Simulation summary

H at the Σ3 (111)[1-10] symmetric tilt grain boundary in bcc W, one solute atom per 0.70 nm²
functional: DFT-r2SCAN
remark: this method missed its lab check
segregation energy from an interstitial site in bulk W (negative if bound) (most stable site): -1.18 eV